Simulation summary

Calculations on the reaction Ru(dmpd)* + O* → Ru(CH3C(CH2)CC(CH2)CH3)* + OH* on Ru(10-11) (dmpd: 2,4-dimethylpentadienyl) with harmonic transition-state theory on optB88-vdW//rev-vdW-DF2 (remark: the same calculation in rev-vdW-DF2 missed its lab check on barriers) yield a log10 of the forward rate constant in s⁻¹ at 200 °C, per site at unit coverages of -3.5, a log10 of the forward rate constant in s⁻¹ at 300 °C, per site at unit coverages of -0.5, a log10 of the forward rate constant in s⁻¹ at 400 °C, per site at unit coverages of 1.6 and a log10 of the site-normalized backward rate constant in s⁻¹ at unit coverages, 300 °C of 3.2.
Calculations on one CO molecule in Si$_{42}$C$_{10}$O$_{64}$ model of amorphous silicon oxycarbide containing 9 at.% carbon and no hydrogen (at rest in the lowest-energy site of one cell, centered 3.07 Å from the nearest atom of the pristine glass, shortest contact C–O 2.94 Å) with r²SCAN+rVV10 (remark: the glass is a bond-switching model; for the intact gas, which may also react with the glass) yield a harmonic vibrational frequency of the guest's highest mode with the glass atoms frozen of 2180 cm-1, a 2nd highest harmonic frequency from the guest-only partial Hessian of 160 cm-1, a 3rd highest harmonic frequency of the guest (host atoms fixed) of 130 cm-1, a harmonic vibrational frequency of the guest's 4th highest mode with the glass atoms frozen of 90 cm-1, a harmonic vibrational frequency of the guest's 5th highest mode with the glass atoms frozen of 80 cm-1 and a harmonic vibrational frequency of the guest's 6th highest mode with the glass atoms frozen of 40 cm-1.
With DFT-HSE06, we obtain for a-In-Ga-Zn-O (In:Ga:Zn = 1:4:1) containing an H_i defect (remark: a learned potential made the glass; not checked against measurements; the RPA puts such levels lower in energy) a standard deviation σ over samples of the transition energy level ε(+1/-1), based on the energetically preferred site of each charge state, with q = -1 limited to hydride geometries of 0.19 eV.
Calculations on the reaction Si-O + H2 → Si-H + H-O of one molecule with one Si-O bond in a-SiO$_2$ with OH:Si = 1:6 (Si$_{36}$O$_{75}$H$_6$ cell) (local geometry of one site selected for a low transition state: Si–O 1.63 Å, Si–O–Si 138°, 4 O nearest neighbours at the attacked Si, 2 Si at the leaving O) with r²SCAN+rVV10 (remark: the glass is a bond-switching model) yield a zero-point energy correction to the pre-reaction complex energy (relative to the free gas and the empty glass) of 0.04 eV, a ZPE correction to the TS energy (relative to the gas-phase molecule and the empty glass) of 0.10 eV and a zero-point energy correction to the reaction energy (relative to the free gas and the empty glass) of 0.25 eV.
With DFT-r2SCAN, we obtain for polar orthorhombic (Pca21) HfO2 with Mg on 3.12% of the cation sites and compensating vacancies on 1.56% of the O sites ((111) film at +1% biaxial strain, one quasi-random Hf31MgO63 cell) (remark: not checked against measurements) an a-axis lattice parameter of 5.267 angstrom, a lattice constant b of 5.052 angstrom and a unit-cell parameter c of 5.083 angstrom.
With DFT-PBEsol, we obtain for an ordered alloy formed by replacing 1 out of every 4 Ga atoms with Al in GaN (P6$_3$mc) (hexagonal wurtzite, P3m1-symmetric Ga$_3$AlN$_4$ cell with no net charge, containing pure Al (0001) atomic layers, stretched along [0001], free of lateral and shear stress) a true tensile stress σ at ε = 14.3% of 35.3 GPa, a true tensile stress σ at ε = 15% of 35.2 GPa, a true tensile stress σ at ε = 16.2% of 34.3 GPa and a true tensile stress σ at ε = 17.5% of 31.4 GPa.
Calculations on the reaction Al(CH3)3Cl* + Ta(CH3)3Cl* → Ta(CH3)4Cl* + Al(CH3)2Cl* on Al-terminated Al3Ta(110) with optB88-vdW//rev-vdW-DF2 (remark: the same calculation in rev-vdW-DF2 missed its lab check; only an estimate, as no saddle converged) yield an energy barrier measured from the isolated adsorbed reactants of 1.47 eV.
Calculations on wurtzite GaN with Ca on 12.5% of the cation sites and Zr on 12.5% of the cation sites (stress-free, one quasi-random Ga36Ca6Zr6N48 cell) with r²SCAN+rVV10 (remark: not checked against measurements) yield a piezoelectrically stiffened longitudinal sound velocity along the c axis of 6.90 km s⁻¹.
With optB88-vdW//rev-vdW-DF2, we obtain for the reaction cyclo[CH2CH2CH2CH2CH2CH2]* → cyclo[CH2CH2CH2CH2CH2CH]* + H* on Ir(111) (remark: not checked against measurements) a Δ$_r$E for separately adsorbed species of -0.03 eV.
Calculations on Sb on Ga's site in zinc-blende GaP (F-43m) (charge +2, no free-carrier scattering, 1e20 defects/cm³) with r²SCAN + T-matrix and Boltzmann transport (remark: this method missed its lab check on dopants that give free carriers; the defect's scattering is probably a little low) yield a lattice thermal conductivity κ$_L$ at 200 K of 83.1 W/mK, a lattice thermal conductivity κ$_L$ at 400 K of 44.5 W/mK and a lattice thermal conductivity κ$_L$ at 600 K of 30.6 W/mK.
Calculations on an O atom (bonded to 3 Al at 1.72 to 1.86 Å; 5.9 Å into the amorphous Al2O3 from the interface) in a stack of Al$_2$O$_3$ on the As-terminated (001) face of GaAs with PBEsol ΔSCF on HSE06 geometries (remark: atoms' shifts narrowly missed their lab check; one small model of the interface) yield an O 1s XPS peak shift towards higher binding energy from the average position inside the amorphous Al$_2$O$_3$ of -0.01 eV, an initial-state contribution to the O 1s core-level shift relative to the mean line inside the amorphous Al$_2$O$_3$ of -0.07 eV and a core-hole screening contribution to the O 1s shift with respect to the average line in the interior of the amorphous Al$_2$O$_3$ of 0.06 eV.
Calculations on a C atom (in CH3Cl2Si; bonded to 3 H and Si) of reacted SiMeCl3 (split into CH3Cl2Si (on Al and O) and Cl (on Al)) on clean α-Al$_2$O$_3$(0001) surface (adsorption density 0.73 nm⁻²) with HSE06 ΔSCF on r²SCAN+rVV10 geometries (remark: not checked against measurements; other products may be lower) yield a core-level C 1s binding-energy shift (relative to C bonded to 3 H and Si in gaseous SiMeCl3) of -1.90 eV.